Task: estimate the PBEsol on HSE06 geometries result for vanadium (V, which isn't a vacancy) on B's site in BN (F-43m) (charge -1, spin 3/2, about C3v symmetry, nucleus: B with 4 N at 1.50 to 1.59 Å, 2.57 Å from the atom with the most spin, mean of 3 alike).
Answer: isotropic hyperfine parameter a for ¹¹B 3.60 MHz, ¹¹B anisotropic hyperfine constant b (A∥ = a + 2b) 1.21 MHz and integrated spin magnetization in the atom's Voronoi volume 0.019 electrons